Computed values

r²SCAN run on RuRh4Al5(1 0 1) slab in P4/mmm, 5.8 Å thick film finished: DOS near EF (about ±0.2 eV) = 0.571 states/eV per atom
HSE run on K2Ni3Se4 in Fddd (remark: doubtful: it includes the strain energy of another functional's geometry) finished: heat of formation = -0.86 eV per atom
PET-MAD-S 1.6 (machine-learned potential) run on Rb2BaCd2SeS3 in Cm finished: average volume per atom = 32.5 Å³ per atom
GGA-PBEsol run on Y3PtIn3Sn2, (10-10)-cut slab, thickness ≈ 13 Å, indices referred to the ordered cell finished: vacuum work function = 3.53 eV
r²SCAN run on V2W3C2N3 in P3m1, B substituting for N (next to 6 W), 1 in 12 finished: ΔE_sub = 0.28 eV
HSE run on ZnTiF6 (zinc fluorotitanate) in P-31c, Al_Ti center, 1 out of 6 finished: calculated largest energy gap near the Fermi level = 5.825 eV, calculated energy separation between the highest filled and lowest empty states = 0.767 eV, net spin magnetic moment per cell = 1 μB, largest local spin magnetic moment μ_spin = 0.150 μB
r²SCAN run on CaPtH4 in Immm, (100) surface, 9.6 Å film finished: CBM depth below vacuum = 3.48 eV
r²SCAN run on PtCu2Al in C2/m finished: heat of formation = -0.45 eV per atom
vdW-DF3-opt2 run on HfPd2Cu, (100) film, about 8 Å thick ({110} on the underlying tetragonal axes) finished: DOS near EF (about ±0.2 eV) = 0.843 states/eV per atom
optB88-vdW run on Sc4IrAg3 in R-3m finished: DOS near EF (about ±0.4 eV) = 0.793 states/eV per atom
HSE run on Nb5B2As in Fmmm, neutral N interstitial, 32-atom cell finished: DOS near EF (about ±0.4 eV) = 0.238 states/eV per atom
LDA run on Sr2Ir2GaSi in P4mm finished: DOS near EF (about ±0.4 eV) = 0.454 states/eV per atom
HSE run on BiVO4 (bismuth orthovanadate) in Pbcn, (0 1 0) surface plane, 17.8 Å thick film finished: calculated minimum vertical band gap = 3.981 eV
MACE-MPA-0 (machine-learned potential) run on NaScPb2O6 in R3, neutral O vacancy (site 1 of 2), 30-atom cell, from the pure elements finished: ΔEf = 1.60 eV
r²SCAN run on Fr4TeO5 in I4, Te-site vanadium, 1 out of 4 (remark: doubtful: the cell's symmetry or starting geometry may have kept it from a lower structure) finished: calculated largest energy gap near the Fermi level = 1.188 eV, calculated energy separation between the highest filled and lowest empty states = 0.771 eV
r²SCAN run on SrHOCl(11-20) slab in P63mc, 6.2 Å thick film finished: CBM depth below vacuum = 1.19 eV
HSE run on NaInSi2O6 clinopyroxene(0 0 1) slab, 7.7 Å thick film finished: CBM depth below vacuum = 3.85 eV
LAK run on CdAt2 in R-3m, two-dimensional structure, 2 monolayers finished: ionization potential = 5.89 eV
v2-sregTM run on NiAsS (nickel arsenide sulfide) in P213 finished: DOS near EF (about ±0.4 eV) = 0.510 states/eV per atom
r²SCAN run on In6GaP4As3 in Cm finished: unit-cell parameter a = 7.262 Å, unit-cell edge length b = 4.193 Å, c-axis length = 24.12 Å
GGA-PBEsol run on Th2NSbO, (100)-cut slab, ~10 Å thick, outermost Th replaced by Ce finished: net magnetization = 0.10 μ_B/atom
HSE run on AgInSbS4 in Imma finished: DOS near EF (about ±0.4 eV) = 0.281 states/eV per atom
MGGAC run on Nb2WMo in F-43m finished: DOS near EF (about ±0.2 eV) = 0.646 states/eV per atom, ⟨vF⟩ = 7.349 10⁵ m/s
HISS run on SrCuAs, (11-20)-cut slab, around 8 Å in thickness, indices relative to the ordered structure's axes, outermost As exchanged for P finished: ionization potential = 3.52 eV